DFT results

hexagonal WSi2 [P6_222, No. 180] was studied in AM05, where its calculated occupied-unoccupied gap equals 0.000 eV.
Bi_{Ge} in Ge2SiN4 [I-42d, No. 122] (1 of 8 replaced) was studied in MS2, where its calculated occupied-unoccupied gap equals 0.029 eV.
Within PBE0, Sb_{S} (next to 2 In and 1 Sn) in In4SnS8 (indium tin sulfide) [R3m, No. 160] (1 of 16 replaced) (remark: doubtful: the moment doesn't fit the electron count, so bands are partly filled on this k-mesh) is found to have a calculated occupied-unoccupied gap of 0.000 eV, a total magnetic moment per cell of 0.751 Bohr magnetons and a highest spin magnetic moment among all atomic sites of 0.203 Bohr magnetons.
Within PBE, S_{As} (next to 1 Ga and 3 In) in Ga2InPAs2 [P3m1, No. 156] (x_S = 12.5%) is found to have a calculated occupied-unoccupied gap of 0.000 eV.
Within HSE06, MoWS2Te2 [P-6m2, No. 187] is found to have a calculated occupied-unoccupied gap of 0.122 eV.
Within PBE, S_{Sb} in In3PAsSb [Cm, No. 8] (x_S = 25%) is found to have a calculated occupied-unoccupied gap of 0.000 eV.
Ta2Nb3N5 [C2] was studied in PBE, where its calculated occupied-unoccupied gap equals 0.000 eV.
ordered In0.5Ga0.5Te [I4/mcm, No. 140] was studied in rSCAN, where its calculated occupied-unoccupied gap equals 0.000 eV.
Neutral V_{Se} (site 3 of 3) in ordered MoSe1.5Te0.5 [Pmm2, No. 25] (supercell of 24 atoms) was studied in PBE+D3(BJ), where its calculated occupied-unoccupied gap equals 0.079 eV.
Within r2SCAN+rVV10, Sn3SeTe2 [P-3m1, No. 164] (biaxially strained by -0.75% in the (0001) plane ({111} in cubic notation)) is found to have a calculated occupied-unoccupied gap of 0.000 eV.
Fe_{Ge} in Zn2SiGeAs4 [I-4, No. 82] (1 of 4 replaced) was studied in PBEsol, where its calculated occupied-unoccupied gap equals 0.000 eV.
Within LDA, In_{Si} in wurtzite Si0.5Ge0.5 (x_In = 25%) is found to have a calculated occupied-unoccupied gap of 0.000 eV.
A neutral C vacancy (site 3 of 6) in SnSi5C6 [Cm] (36-atom cell) was studied in GFN1-xTB (tight binding), where its calculated occupied-unoccupied gap equals 0.293 eV.
Within PBE, Ta substituting for Nb (site 1 of 2) in Hf2Nb4C5 [C2] (1 in 12) is found to have a calculated occupied-unoccupied gap of 0.000 eV.
Te_{As} (site 3 of 3) in Ga2In3P2As3 [R3m, No. 160] (x_Te = 11.1%) was studied in PBEsol, where its calculated occupied-unoccupied gap equals 0.000 eV.
Within r2SCAN+D4, Al_{Mg} (next to 6 Se) in Mg3SSe2 [P-3m1, No. 164] (x_Al = 16.7%) is found to have a calculated occupied-unoccupied gap of 0.000 eV.
Within r2SCAN, a neutral Hg vacancy in CdHg3Te4 [P-43m] (32-atom cell) is found to have a calculated occupied-unoccupied gap of 0.000 eV.
Within r2SCAN+D3(BJ), Ge_{P} in Al2NP [R3m, No. 160] (1 of 7 replaced) is found to have a calculated occupied-unoccupied gap of 0.000 eV.
Within PBE+D3(BJ), a neutral Ge interstitial in Ge3N4 [I-43d] (28-atom cell) is found to have a calculated occupied-unoccupied gap of 0.043 eV.
N substituting for C in a sheet of C (1 in 32) was studied in HSE03, where its calculated occupied-unoccupied gap equals 0.000 eV.
Within LAK, In5N2P2As [I-4m2, No. 119] is found to have a calculated occupied-unoccupied gap of 0.000 eV.
Neutral Cu_{i} in ordered Ge0.125Si0.875 [P-43m, No. 215] (supercell of 32 atoms) was studied in PBEsol, where its calculated occupied-unoccupied gap equals 0.000 eV.
A neutral Ti vacancy (site 1 of 3) in Ba2SrTi3O9 [P4mm] (30-atom cell) was studied in PBEsol, where its calculated occupied-unoccupied gap equals 0.000 eV.
Within GFN1-xTB (tight binding), As substituting for Sn in SnGe7 [Pmm2] (1 in 4) is found to have a calculated occupied-unoccupied gap of 0.000 eV.
Within revTPSS, Nb_{Mo} in W2MoSi6 (tungsten molybdenum silicide) [C222, No. 21] (1 of 4 replaced) is found to have a calculated occupied-unoccupied gap of 0.000 eV.
A neutral Ge vacancy (site 6 of 8) in SnSi3Ge4 [Cm] (48-atom cell) was studied in HSE06, where its calculated occupied-unoccupied gap equals 0.000 eV, its total magnetic moment per cell equals 0.000 Bohr magnetons and its highest spin magnetic moment among all atomic sites equals 0.000 Bohr magnetons.
InGa2AlSb4 (indium gallium aluminum antimonide) [Pm, No. 6] was studied in PBE, where its calculated occupied-unoccupied gap equals 0.000 eV.
BiSb3Te6 [Cm, No. 8] was studied in HSEsol, where its calculated occupied-unoccupied gap equals 0.196 eV.
Neutral V_{As} (site 1 of 2) in Al4As2PSb [Pm, No. 6] (supercell of 32 atoms) was studied in PBE, where its calculated occupied-unoccupied gap equals 0.000 eV.
Ga_{Si} in beta-Si3N4 (1 of 12 replaced) was studied in PBE0, where its calculated occupied-unoccupied gap equals 0.000 eV.
NaMo3Se3 (sodium molybdenum selenide) [P6_3/m, No. 176] was studied in LDA, where its calculated occupied-unoccupied gap equals 0.000 eV.
Ag substituting for Sn in rock-salt SnSe [Fm-3m] (1 in 16) was studied in PBE, where its calculated occupied-unoccupied gap equals 0.000 eV.